Within DFT-HSE06, Al on Si's site next to Al on Si's site in 3C-SiC in F-43m (3C polytype, charge -1, spin 1/2, about C2v symmetry, nucleus: C with 3 Si at 1.85 to 1.87 Å and 1 Al at 2.01 Å, 3.13 Å from the atom with the most spin, mean of 2 alike) is found to have a smallest-magnitude principal value of the ¹³C hyperfine tensor of 7.56 MHz, a middle principal component of the carbon-13 HFC tensor (ordered by magnitude) of 7.61 MHz, a largest-magnitude principal value of the ¹³C hyperfine tensor of 44.2 MHz and a core polarisation term of the ¹³C isotropic HFCC of -13.7 MHz. Within DFT-HSE06, the Hg_{C} defect in cubic diamond (carbon) (charge +1, spin 3/2, about Td symmetry, nucleus: C with 4 C at 1.54 to 1.56 Å, 2.56 Å from the atom with the most spin, mean of 12 alike) is found to have a smallest-magnitude principal value of the ¹³C hyperfine tensor of 2.53 MHz, a middle principal component of the carbon-13 HFC tensor (ordered by magnitude) of 3.68 MHz, a largest-magnitude principal value of the ¹³C hyperfine tensor of 3.73 MHz and a core polarisation term of the ¹³C isotropic HFCC of -0.65 MHz.